Simulation summary

Ag in place of one Al atom 2.9 Å below the Al-terminated NiAl(100) surface was studied in RPBE on rescaled rev-vdW-DF2 geometries (remark: the same calculation in rev-vdW-DF2 missed its lab check on pure metals), where its segregation energy E_seg with respect to the same type of site at a depth of 5.7 Å (negative if this site is favoured) equals -0.42 eV.
Within DFT-HSE06, the Si_N–Si_N pair in β-Si3N4 (charge +1, spin 1/2, on the N site with 3 Si at a mean 1.73 Å and the N site with 3 Si at a mean 1.73 Å, about C3 symmetry, nucleus: N with 3 Si at 1.78 Å, 2.94 Å from the atom with the most spin) (remark: this charge is never the stable one) is found to have a ¹⁴N A-tensor eigenvalue of smallest magnitude of 3.74 MHz, a nitrogen-14 hyperfine interaction tensor eigenvalue with the middle absolute value of 3.74 MHz, a principal ¹⁴N hyperfine coupling constant of largest magnitude of 12.5 MHz and a core spin-polarisation contribution to the ¹⁴N Fermi contact term of -2.82 MHz.
The recoil ejection of Br from the surface of a-InGaZnO4, initially bare, after adding HBr at 0.9 nm⁻² (PKA: outermost Br with 2 Br–Zn bonds to the surface, direction: outward normal, cell: 1.16 nm², temperature: 0 K) was studied in HSE06 on r²SCAN geometries (remark: not checked against measurements; not converged with the k-mesh; a learned potential made the glass), where its unrelaxed binding energy of Br (cost of removal as a neutral atom, all atoms fixed) equals 4.24 eV.
Within DFT-HSE06, an In vacancy near the interface of Al2O3 on As-terminated In0.5Ga0.5As(001) (2.3 Å into the In0.5Ga0.5As from interface 2, the lower As-terminated (001) face of In0.5Ga0.5As against Al2O3, at a site bonded to 4 As) (remark: one site in one model; one charge is only metastable; includes a wider rearrangement of the stack; this method missed its lab check) is found to have a (-2/-3) charge transition level above the VBM of In0.5Ga0.5As of 1.26 eV, an E_C − E_t (-2/-3, In0.5Ga0.5As) of -0.74 eV, a thermodynamic transition level ε(-2/-3) relative to the valence band maximum of amorphous Al2O3 of 4.84 eV and a depth of the (-2/-3) defect level below the conduction band edge of amorphous Al2O3 of 0.60 eV.
Within r²SCAN+rVV10, a cluster of 6 Sb atoms on the bare InP(110) surface (energetically best mounded or standing shape) is found to have a d_min(Sb-Sb) in the cluster of 2.87 angstrom, a shortest adsorbate–P(surface) distance of 2.49 angstrom, a Σq_Bader over the cluster atoms of 0.22 e, a μ_spin(cluster), Hirshfeld of 0.0 μB and an adhesion energy of the cluster to the support, without cluster relaxation energy (positive = attractive) of 6.82 eV.
Within DFT-r2SCAN, O_i point defect near the interface of a-Al2O3 on a-SiO2 (0.9 Å inside a-Al2O3 from interface 2, Al coordination number 4 (q = +2) and 4 (q = -2)) (remark: one site in one model; shallow levels aren't counted; a charge that is stable in HSE06 wasn't tried in r2SCAN; the defect moves or rebonds away from this site) is found to have a stable defect charge at E_F − E_V = 0, with E_V that of a-Al2O3 of 0.00 e and a stable defect charge for the Fermi level at the bottom of the conduction band of amorphous Al2O3 of -2 e.
An O atom (neighbours Ga at 1.81 Å (which has 4 O), Zn at 1.93 Å (4 O), Ga at 1.93 Å (5 O); 3.43 Å from the defect) at an O vacancy (charge +2; the missing O was bonded to 2 Ga and 1 Zn; nearest metals Ga at 1.9 Å, Ga at 2.0 Å, Zn at 2.0 Å, Zn at 3.2 Å and Ga at 3.3 Å) in amorphous Ga-Zn-O with Ga:Zn = 2:1 was studied in LAK on r²SCAN geometries (remark: such values missed their lab check; a learned potential made the glass; includes a lasting rearrangement of the glass), where its ¹⁷O quadrupole coupling C_Q (eQV_zz/h) equals 5.03 MHz and its η_Q equals 0.34.
A surface Si atom (bonded to 3 Si, and to Si of the adsorbate; level with the adsorbate-free surface's top heavy atom) beside reacted SiH2 (turned into SiH3 (with H from the slab, on Si)) on H–Si(111) (one Si–H bond per top-layer atom) (surface coverage 0.87 nm⁻²) was studied in r²SCAN ΔSCF on r²SCAN+rVV10 geometries (remark: its lab check passed, but had no case like this; other products may be lower), where its Si 2p3/2 binding energy (referenced to the vacuum level of the adsorbate-free surface, calibrated to one measured line) equals 104.00 eV, its E_B(Si 2p3/2) − E_B(substrate Si 2p3/2) equals 0.01 eV, its Si 2p3/2 CLS in the initial-state approximation, relative to the substrate peak equals -0.13 eV and its final-state term of ΔE_B(Si 2p3/2) relative to the substrate peak equals 0.14 eV.
The W_In–V_In pair in cubic In2O3 (charge +1, spin 1/2, on the In site with 6 O at a mean 2.18 Å and the In site with 6 O at a mean 2.19 Å, about C1 symmetry, nucleus: O with 3 In at 2.16 to 2.30 Å, with the most spin) was studied in r²SCAN on HSE06 geometries (remark: this charge is never the stable one; in a test radical the isotropic part was over 25% off the all-electron value), where its ¹⁷O A_iso equals -90.3 MHz and its anisotropic ¹⁷O hyperfine coupling constant b (A∥ = a + 2b) equals -117 MHz.
Within PBEsol on HSE06 geometries, Si on C's site next to Ti on Si's site in 4H-SiC (P63mc) (4H polytype, charge -1, spin 1/2, on the quasi-cubic site of C and the quasi-cubic site of Si, about Cs symmetry, nucleus: Si with 3 C at 1.88 to 1.89 Å and 1 Si at 2.17 Å, 3.82 Å from the atom with the most spin, mean of 2 alike) is found to have a site spin magnetisation (Voronoi-cell integration) of 0.008 electrons.
a single oxygen vacancy near the interface between (100)-oriented orthorhombic HfO2 and the amorphous SiO2 beneath it (0.3 Å from interface 1, on the orthorhombic HfO2 side) was studied in DFT-HSE06 (remark: one site in one model; a metastable level; includes a wider rearrangement of the stack; this method missed its lab check), where its ε(+2/+1) − E_VBM (orthorhombic HfO2) equals 4.78 eV and its ε(+1/0) − E_VBM (orthorhombic HfO2) equals 2.86 eV.
a shorted capacitor of wurtzite Al0.67Sc0.33N (0001) on Pt(111) and under Hf-ended HfN(111) (8 cation planes thick, ordered alloy with zigzag chains of the rarer cation, fcc Pt and rock-salt HfN strained to fit the film, abrupt single-domain model) was studied in r²SCAN+rVV10 (remark: not checked against measurements; such voltages were far off in lab checks, mostly with the wrong sign), where its V_built-in (top-electrode minus bottom-electrode electron barrier, zero electric displacement) equals -1.33 V.
C on O's site next to Ge on Al's site in α-Al2O3 (R-3c) (charge +1, spin 1, about C1 symmetry) was studied in PBEsol on HSE06 geometries, where its total spin-up minus spin-down population of the Al atoms equals 0.17 electrons, its total spin-up minus spin-down population of the C atoms equals 1.34 electrons, its total spin-up minus spin-down population of the Ge atoms equals 0.01 electrons and its total spin-up minus spin-down population of the O atoms equals 0.48 electrons.
Within r²SCAN ΔSCF, Zr on Sc's site next to a vacancy of Sc in cubic Sc2O3 (Ia-3) (charge -2, on the Sc site with 6 O at 2.12 Å and the Sc site with 6 O at 2.08 to 2.16 Å, atom: O with 3 Sc at 1.97 to 2.08 Å, 2.4 Å from the defect) (remark: such values missed their lab check) is found to have an E_B(O 1s) − E_B(O 1s, perfect crystal) of -1.19 eV, an initial-state term of ΔE_B(O 1s) (defective minus perfect crystal) of -1.14 eV and a ΔE_B(O 1s) due to final-state effects (vs. the pristine host) of -0.05 eV.
Within rev-vdW-DF2//r²SCAN+rVV10, the etch step (*O)3SiF + HBr(g) → (*O)2SiBrF + *OH (HBr breaking the Si-O back bond) on SiO2 (amorphous, OH surface density 4.1/nm²) (fourfold-coordinated Si, initially 1.58 Å from F and 1.60/1.61/1.63 Å from its O neighbors, 1.63 Å bond dissociates, 1.45 nm² simulation cell) (remark: r2SCAN+rVV10 missed its lab check on barriers; one patch of a glass that a learned potential made; one site of one small amorphous model; the reference surface relaxed to a lower form; the surface is metastable, as it has a lower form) is found to have an energy barrier from the adsorbed reactants to the transition state of 1.18 eV, a transition state energy E_TS referenced to the free reactants of 0.91 eV, a ΔE‡_rev of 1.52 eV and an E_a,overall (largest value of later-state energy minus earlier-state energy) of 1.18 eV.
the reaction dmap* → CH3N(CH3)CH2C(CH3)O* + H* on Al/Cu-terminated θ-CuAl2(101) (dmap: 1-dimethylamino-2-propoxide) was studied in rev-vdW-DF2 (remark: the barrier may be too low, as DFT didn't follow the whole path), where its breaking C-H bond distance at the TS equals 2.13 angstrom, its transition-state imaginary-mode wavenumber with immobile slab atoms, sign dropped equals 123 cm-1, its net charge on the adsorbate at the saddle point (Bader partitioning) equals -1.02 e and its ΔZPE‡ (forward) equals -0.21 eV.
perovskite (BaTiO3)_8 containing 1 Ba-site Y and 1 Ti-site Al (single quasirandom supercell with Cm symmetry at zero stress) was studied in DFT-PBEsol (remark: not checked against measurements), where its lowest optical phonon frequency at q = 0 (40-atom cell, no non-analytic correction) equals 64 cm-1 and its max. optical phonon freq. at Γ (40-atom cell, no NAC) equals 784 cm-1.
Within RPBE at r²SCAN's lattice, the F_O–Si_Ge pair in alpha-quartz GeO2 (charge +1, C1 symmetry, local vibrational mode: the highest of 9) (remark: its lab check passed, but had no case like this; may lie within the host's longitudinal optical band) is found to have an ω_harm of 992 cm-1.
Within r²SCAN+rVV10, a shorted capacitor of wurtzite AlN (0001) between WSi2(110) electrodes (8 cation planes thick, tetragonal WSi2 strained to fit the film, abrupt single-domain model, polarized from bottom to top, with one N moved from the film's outermost layer into the electrode at the top interface, one per 75 Å², neutral cell, planes counted from the interface that the polarization points away from) (remark: not checked against measurements; an electrode reconstructed) is found to have a DOS at the Fermi level in cation layer 1 of 0.0069 per eV per cation, a DOS at the Fermi level in cation layer 2 of 0.00053 per eV per cation, a DOS at the Fermi level in cation layer 3 of 5.5e-05 per eV per cation, a DOS at the Fermi level in cation layer 4 of 1.5e-05 per eV per cation, a DOS at the Fermi level in cation layer 5 of 6.4e-05 per eV per cation and a DOS at the Fermi level in cation layer 6 of 0.00074 per eV per cation.
Br trapped at a vacancy of N in MoN (Pnma) (Br next to 6 Mo and 8 N) was studied in DFT-r2SCAN, where its net Bader charge of bromine equals -0.65 e and its V_Bader(Br) equals 14.9 Å³.
the gas-phase reaction [Zr(vinyl)4]2 → 2 Zr(vinyl)4 was studied in a collision-limit estimate on ωB97M-V//PBE0-D3(BJ) (remark: not checked against measurements; at the collision or kT/h limit), where its upper-bound log10 k(p→∞) at 300 °C, with k in s⁻¹ equals 13.1.
the CH3C(O)2CHC(C)O/Rh(100) adsorption system was studied in rev-vdW-DF2 (remark: this method missed its lab check), where its reaction energy to form it from the gases CH4, H2O and H2 equals 5.80 eV.
the gas-phase reaction BCl(OH)2 + H2O → B(OH)3 + HCl was studied in ωB97M-V//ωB97X-D3(BJ), where its Eckart tunneling correction factor for the highest transition state at 100 °C equals 1.2, its Eckart tunneling correction factor for the highest transition state at 200 °C equals 1.1, its Eckart tunneling correction factor for the highest transition state at 300 °C equals 1.1 and its Eckart tunneling correction factor for the highest transition state at 400 °C equals 1.
the transition state in the aqueous cleavage of the Ge-Si bond of GeH2(SiH3)-SiH3 (a cluster model of SiGe) by HF (no further explicit waters, etchant at 1 mol/L, direct path with no adduct; at this point: Ge-F forms, Ge-Si breaks and H transfer) was studied in B3LYP-D4/C-PCM, where its Ge–Si_LG distance (LG: leaving group) equals 2.748 angstrom, its absolute value of the imaginary frequency equals 675 cm-1, its d(Ge–F) of the forming bond equals 2.744 angstrom and its forming bond–leaving group bond angle equals 67 degrees.
Within r²SCAN ΔSCF on r²SCAN+rVV10 geometries, a Cl atom (bonded to Mo; Cl-Mo 2.31 Å) of intact adsorbed MoO2Cl2 on AlN(10-10) fully covered with Al-NH2 and N-H groups (one NH2 per top Al, one H per top N) (surface coverage 1.08 nm⁻²) (remark: not checked against measurements) is found to have a Cl 2p3/2 core-level shift (CLS) from the line of Cl bound to Mo in gas-phase MoO2Cl2 of -3.88 eV, a Cl 2p3/2 binding-energy shift excluding final-state relaxation, relative to Cl bound to Mo in gaseous MoO2Cl2 of -2.68 eV and a final-state contribution to the Cl 2p3/2 core-level shift relative to Cl bonded to Mo in gas-phase MoO2Cl2 of -1.20 eV.
polar orthorhombic (Pca21) HfO2 with La on 6.25% of the cation sites and Ta on 6.25% of the cation sites ((001) film at -2% biaxial strain, one quasi-random Hf28La2Ta2O64 cell, uniform polarization reversal with oxygen crossing the cation planes, through Pbcm) was studied in r²SCAN+rVV10 (remark: this method missed its lab check; real films switch at far lower fields), where its intrinsic switching field from the maximum slope of the energy path, forward equals 17.4 MV/cm and its intrinsic coercive field from the maximum slope of the switching path, backward equals 15.8 MV/cm.
Within HSE06 on r²SCAN geometries, an O atom (bonded to 4 In at 2.08 to 2.39 Å) in amorphous indium gallium zinc oxide with an atomic ratio of In:Ga:Zn = 4:1:1 (quenched structure 6, no defects) (remark: such values missed their lab check; a learned potential made the glass; the sign means little, as η is near 1) is found to have a ¹⁷O quadrupole coupling C_Q (eQV_zz/h) of -3.33 MHz.
A Zn atom (bonded to 4 O at 1.92 to 2.06 Å) in amorphous indium gallium zinc oxide with an atomic ratio of In:Ga:Zn = 2:1:3 (quenched structure 3, no defects) was studied in DFT-r2SCAN (remark: such values missed their lab check; a learned potential made the glass), where its C_Q (e²qQ/h) of ⁶⁷Zn equals 12.7 MHz and its η_Q equals 0.51.
Interstitial Cr in GaAl3P4 (P-43m) (an ordered alloy) was studied in r²SCAN with HSE06 band edges (remark: a lower state may be missing; less sure for a partly filled d or f shell), where its charge-state transition level (0/+) referenced to the VBM equals 2.24 eV and its charge-state transition level (0/+) under the CBM equals 0.06 eV.
Within r²SCAN+rVV10, one N2 molecule in glassy Hf2Si2O5N2 (at the migration bottleneck of one glass model, centred 1.81 Å from the nearest atom before gas insertion, tightest contact 2.11 Å from guest N to host Hf) (remark: not checked against measurements; a learned potential made the glass; bonds of the glass change; for the intact gas, which may also react with the glass) is found to have a permeation barrier (highest point on the lowest-barrier path through the glass, relative to the free gas) of 3.92 eV, an overall diffusion barrier along the optimal minimum-energy path (MEP) through the glass, referenced to the lowest-energy site of 3.05 eV and a zero-point energy correction to the permeation barrier of 0.09 eV.
An In atom (bonded to 5 O; 3.43 Å from the defect) at an O vacancy holding one H (charge -1; as H on metal; the missing O was bonded to 3 In; nearest metals In at 1.8 Å, In at 2.1 Å, In at 2.4 Å, In at 3.4 Å and In at 3.6 Å) in amorphous In-Zn-O with In:Zn = 5:1 was studied in HSE06 on r²SCAN geometries (remark: such values missed their lab check, which had only other elements; a learned potential made the glass; it may ionize in a larger cell; metals trap two of the electrons, and in HSE06 such forms are almost never as stable as charge +1), where its C_Q(¹¹⁵In) equals 243 MHz.
Er on Ga's site in zinc-blende GaP (F-43m) was studied in DFT-r2SCAN, where its nearest-neighbour distance d_NN of Er (neighbour: P), charge 0 equals 2.58 angstrom and its Er dopant offset from the lattice site at q = 0 equals 0.22 angstrom.